Computed values

CsKSe (space group F-43m) was studied in PET-OMAD-S+D3(BJ) (machine-learned potential), where its bulk modulus equals 18 GPa. In experiments on NiTi (Pm-3m), the bulk modulus is 140 GPa (B2). Within MEAM (force field), B2 NiTi (space group Pm-3m) is found to have a bulk modulus of 142 GPa. Within MACE-MPA-0 (machine-learned potential), Ta3RuC2 (space group P63/mmc) is found to have a bulk modulus of 253 GPa. Within PET-MAD-S 1.6 (machine-learned potential), In2GaSc3N6 (space group Cm) is found to have a bulk modulus of 111 GPa. Experimentally, InP (F-43m) has a bulk modulus of 71 GPa (cubic). Within DFT-PBEsol, InP is found to have a bulk modulus of 66 GPa. As measured, C (Fd-3m) has a bulk modulus of 443 GPa (diamond). C (space group Fd-3m) was studied in GFN1-xTB (tight binding), where its bulk modulus equals 530 GPa. NaLiLa2Sn4O12 (space group Pm) was studied in MACE-MPA-0 (machine-learned potential), where its bulk modulus equals 129 GPa. SrAg4AsSb (space group R3m) was studied in PET-OMAD-S (machine-learned potential), where its bulk modulus equals 62 GPa. Within PET-MAD-S 1.6 (machine-learned potential), ordered HgS0.6Se0.4 (space group R3m) is found to have a bulk modulus of 50 GPa. YLuO3 (space group P3m1) was studied in SevenNet-0 (machine-learned potential), where its bulk modulus equals 152 GPa. Within DFT (LDA), ordered Zr0.25Hf0.75O2 (space group P2/m) is found to have a bulk modulus of 238 GPa. Within DFT-PBEsol, Ni4TiPbO8 (space group F-43m) (remark: not the ground state) is found to have a bulk modulus of 173 GPa.